Crystal; Space group; System; Theory; Remark; Result
amorphous In-Ga-Zn-O (In:Ga:Zn = 3:1:1); -; "O atom (bonded to 1 In, 1 Ga and 2 Zn; 2.71 Å from the defect) at interstitial H (charge +1; as a hydroxyl; nearest metals Zn at 2.2 Å, In at 2.4 Å, In at 2.6 Å, Ga at 2.6 Å and In at 2.9 Å)"; HSE06 on r2SCAN geometries; "such values missed their lab check; a learned potential made the glass"; quadrupole coupling C_Q of ¹⁷O 2.03 MHz
4H-silicon carbide; P6_3mc, No. 186; Ge-Ti pair (Ge_Si–Ti_Si), on the hexagonal site of Si and the quasi-cubic site of Si, net spin 0 μB at charge 0 and 1 μB at charge -1; DD-r2SCAN; the pair isn't bound at some charges; "mass-weighted displacement ΔQ between the charge states (0/-1) 0.89 amu^½ Å; largest displacement of an atom between the charge states (0/-1) 0.09 Å"
amorphous Hf2Si2O5N2; -; reaction Hf-O + HCl → Hf-Cl + H-O of one molecule with one Hf-O bond, at one 2.22 Å bond picked as typical, with the attacked Hf bonded to 4 O and 2 N, and the leaving O to 1 Si and 2 Hf at angles of 93° and 135° to the bond; PBE0-D3(BJ) on r2SCAN+rVV10 geometries; "the same calculation in r2SCAN+rVV10 missed its lab check on reaction energies; a learned potential made the glass; other bonds change too; the search is unsure in glasses with a metal; the molecule splits at another bond first"; reaction energy (from the free gas and the empty glass, negative if favourable) -0.44 eV
vanadium nitride; P-6m2, No. 187; Cd diffusion via vacancies, on N's site, paired with a vacancy of N; RPBE on r2SCAN geometries; "not checked against measurements; a structure wasn't relaxed in its final electronic state; an upper bound; activation energies built on it missed their lab check"; "migration barrier (within the (001) plane) 3.14 eV; upper bound on the migration barrier (in all three dimensions) 3.53 eV; top of the highest hop in which the guest moves (above the lowest guest-vacancy pair) 1.51 eV"
H-covered Si(110) with one adatom bound to each topmost Si; -; "etch step (*Si)(*SiH)Si(OH)2 + H2O(g) + NH3(g) → (*SiH)Si(OH)3 + *SiH + NH3(g) (H2O breaking the Si-Si back bond, with NH3 as the proton's relay; once the site has reacted with 1 H2O), 1.25 nm² cell"; r2SCAN+rVV10; the saddle covers only part of the step; "zero-point correction to the activation barrier (from the adsorbed state) -0.01 eV; zero-point correction to the transition-state energy (relative to the separated reactants) 0.15 eV"
Y,Ge-codoped polar orthorhombic (Pca2_1) HfO2 with Y on 12.5% and Ge on 6.25% of the cation sites and compensating vacancies on 3.12% of the O sites; -; stress-free, one quasi-random Hf26Y4Ge2O62 cell, single domain, axis 1 the long one and 3 along the polarization as counted from fluorite; DFT (r2SCAN); not checked against measurements; "elastic constant C44 62 GPa; elastic constant C55 64 GPa; elastic constant C66 96 GPa"
amorphous In-Ga-Zn-O (In:Ga:Zn = 3:2:1); -; "O atom (bonded to 2 In and 2 Zn; 3.80 Å from the defect) at an O vacancy (charge 0; the missing O was bonded to 2 In, 1 Ga and 1 Zn; nearest metals In at 1.7 Å, Ga at 1.8 Å, Zn at 2.2 Å, In at 2.4 Å and In at 3.4 Å)"; LAK on r2SCAN geometries; "such values missed their lab check; a learned potential made the glass"; quadrupole coupling C_Q of ¹⁷O -1.62 MHz
vitreous Ta3N5; -; reaction Ta-N + CH3OH → Ta-OCH3 + H-N of one molecule with one Ta-N bond, lowest found in a search over such bonds; r2SCAN+rVV10; "barely checked against measurements; a learned potential made the glass; probably about 0.2 eV too low, to judge by coupled cluster on molecules; the search is unsure in glasses with a metal; the molecule may have easier ways to react; the attacked bond doesn't fully break"; transition-state energy (relative to the free gas and the empty glass) 1.06 eV
a-In-Zn-O (cation ratio In:Zn = 1:1); -; "O atom (bonded to 2 In and 2 Zn; 2.92 Å from the defect) at interstitial H (charge -1; as a hydroxyl; nearest metals Zn at 2.4 Å, Zn at 2.5 Å, Zn at 2.6 Å, Zn at 2.8 Å and In at 3.3 Å)"; DFT (r2SCAN); "not checked against measurements; a learned potential made the glass; it may ionize in a larger cell; metals trap two of the electrons, and in HSE06 such forms are almost never as stable as charge +1; without the cell's charged background, about 0.2 eV higher per unit of positive charge; with the core hole its sign may differ"; "initial-state O 1s binding-energy shift (relative to its element's mean in the defect-free film) -0.16 eV; initial-state O 1s binding-energy shift (relative to the same atom without the defect) -0.07 eV"
bare Ir(111); -; "band of the antisymmetric N-C stretch of CH3 bonded to N (mixed with the rock of CH3 bonded to N; the 2nd highest in wavenumber of 3 such; one mode per cell) at the reacting site after the step Ti(NMe2)4 → Ti(NMe2)3* + NMe2*, 1.0 nm² cell"; r2SCAN+rVV10; "such values missed their lab check in r2SCAN+rVV10; the product may have lower forms"; harmonic wavenumber 1132 cm-1
monoclinic HfO2; P21/c; Ti on Hf's site next to interstitial N, charge +2, spin 1/2, about C1 symmetry, nucleus: Ti with 7 O at 1.88 to 2.22 Å and 1 N at 2.59 Å, part of the defect, 2.59 Å from the atom with the most spin; PBEsol on HSE06 geometries; not checked against measurements; quadrupole coupling eQVzz/h of ⁴⁷Ti -34.0 MHz
the reaction NiCp(NO)* → Ni(cyclo[CCHCHCHCH])(NO)* + H* on Si-terminated NiSi2(111) precovered with 7.8 Cl per nm²; -; 1.15 nm² cell; rev-vdW-DF2; "this method missed its lab check on clean surfaces' barriers; the surface itself rearranges; the layer rearranges into a higher form than its reference, and a lower one may exist; any barrier to entering the layer is left out"; energy of the transition state relative to the gas-phase reactant 1.96 eV
a-In-Ga-O (cation ratio In:Ga = 1:1); -; "O atom (bonded to 2 In and 1 Ga; 3.14 Å from the defect) at an O vacancy holding two H (charge 0; as two H on metals; the missing O was bonded to 3 In and 1 Ga; nearest metals In at 1.9 Å, In at 2.1 Å, Ga at 2.4 Å, In at 2.5 Å and In at 3.9 Å)"; DFT (r2SCAN); "such values missed their lab check; a learned potential made the glass"; "quadrupole coupling C_Q of ¹⁷O 4.83 MHz; field-gradient asymmetry η 0.75"
zinc-blende SiGe; F-43m, No. 216; germanium divacancy (Va_Ge–Va_Ge), an ordered alloy, net spin 0 μB at charge 0 and 1 μB at charge -1; DFT (r2SCAN); "the same atoms are lower as another defect; the spin is unsure; may be a broken-symmetry spin state; such values missed their lab check"; "relaxation energy (charge 0, from the geometry of charge -1) 0.09 eV; Huang Rhys factor (charge 0, from the geometry of charge -1) 5.9; effective phonon energy (charge 0, along the 0/-1 configuration coordinate) 15 meV; relaxation energy (charge -1, from the geometry of charge 0) 0.14 eV; Huang Rhys factor (charge -1, from the geometry of charge 0) 8.0; effective phonon energy (charge -1, along the 0/-1 configuration coordinate) 18 meV"
a-Ga-Zn-O (cation ratio Ga:Zn = 2:1); -; O atom (neighbours Ga at 1.88 Å (which has 5 O), Zn at 1.98 Å (6 O), Ga at 1.99 Å (5 O), Zn at 2.13 Å (5 O)), defect-free, quenched sample 3; LAK ΔSCF on r2SCAN geometries; "not checked against measurements; a learned potential made the glass"; core-level O 1s binding-energy shift (relative to its element's mean in the defect-free film) -0.77 eV
α-cristobalite SiO2(101) slab bearing 4.9 single silanols (≡Si-OH) per square nanometer of surface; -; "band of the Si-O stretch of OH bonded to Si (mixed with the bend of OH bonded to Si; motion of the slab's own bonds; the higher in wavenumber of 2 such; 2 modes per cell) at the reacting site after the step O-SiMe3* + AlMe2(OiPr) → O-AlMe(OiPr)* + SiMe4 (earlier: SiMe3(NMe2) binds at O-H and loses NMe2 as HNMe2), 1.6 nm² cell"; r2SCAN+rVV10; "such values missed their lab check in r2SCAN+rVV10; the product may have lower forms"; "harmonic wavenumber (intensity-weighted mean) 990 cm-1; harmonic wavenumber with D in place of H 874 cm-1"
gaseous P(SH); -; name: (sulfanyl)phosphorus; binary-encounter-Bethe (BEB) theory on G0W0 levels//ωB97X-D3(BJ); "this method missed its lab check; a ground state's spin is unsure"; peak total electron-impact ionization cross section 8.29 Å²
amorphous In-Ga-Zn oxide (In:Ga:Zn = 1:1:2); -; "In atom (bonded to 5 O; 3.88 Å from the defect) at an O vacancy holding one H (charge -1; as H on metal; the missing O was bonded to 1 In, 1 Ga and 1 Zn; nearest metals Ga at 1.7 Å, In at 2.2 Å, Zn at 2.4 Å, Zn at 3.1 Å and Zn at 3.2 Å)"; DFT (r2SCAN); "such values missed their lab check, which had only other elements; a learned potential made the glass; it may ionize in a larger cell; metals trap two of the electrons, and in HSE06 such forms are almost never as stable as charge +1"; "quadrupole coupling C_Q of ¹¹⁵In 227 MHz; field-gradient asymmetry η 0.63"
wurtzite AlN with C on 4.17% of the anion sites and O on 4.17% of the anion sites; -; stress-free, Al48C2N44O2 cell, lowest unconstrained path found for polarization reversal in 48 formula units; DFT (r2SCAN); not checked against measurements; switching barrier 81.2 meV per formula unit
a-HfO2 on a-In3GaZn2O8; -; "O atom (bonded to 1 H at 0.96 Å and 2 Hf at 2.15 to 2.25 Å; bonded to the added H; 1.0 Å into the amorphous HfO2 from the interface) at an O vacancy with added NH (charge +6; 0.7 Å into the amorphous In3GaZn2O8 from the interface) in a stack"; HSE06 ΔSCF; "atoms' shifts narrowly missed their lab check; one small model of the interface; includes a wider rearrangement of the stack; atoms move off their sites; the passivant doesn't stay bonded at the defect; a lower structure may be missing"; core-level O 1s binding-energy shift (relative to the mean line inside the amorphous HfO2 without the defect) 2.33 eV
the reaction PtF6(g) + 3 Zn(C2H5)2(g) → Pt(s) + 3 Zn(g) + 6 C2H4(g) + 6 HF(g); -; -; optB88-vdW//rev-vdW-DF2; this method missed its lab check, putting depositions too far uphill; "electronic reaction energy -2.33 eV; reaction free energy with each gas at 1 bar (200 °C) -9.65 eV; reaction free energy with each gas at 1 bar (300 °C) -11.08 eV; reaction free energy with each gas at 1 bar (400 °C) -12.50 eV"
an N vacancy with added F near the interface of pseudomorphic Al0.25Ga0.75N on GaN(0001); -; 1.0 Å into the Al0.25Ga0.75N from interface 1, the Ga face, (0001), of GaN against Al0.25Ga0.75N; TASK; "one site in one model; the same calculation in HSE06 missed its lab check"; transition level above valence band of GaN (+2/0) 2.51 eV
TiCl4 adsorbed on Al-terminated γ-TiAl(110) precovered with 3.7 CH3CH(CH2)CH3 per nm²; -; 1.37 nm² cell; r2SCAN+rVV10//rev-vdW-DF2; "the same calculation in rev-vdW-DF2 missed its lab check on clean surfaces; the layer rearranges into a higher form than its reference, and a lower one may exist; may include a further rebuilding of the surface; the slab's lower magnetic state isn't used"; "adsorption energy (negative if bound) -0.89 eV; change in adsorption energy from the clean surface (positive if weaker) 1.74 eV"
CO2(ads) → CO(ads) + O(ads) on Al-terminated D023-ZrAl3(110); -; -; optB88-vdW//rev-vdW-DF2; not checked against measurements; reaction energy (each species adsorbed separately) -1.25 eV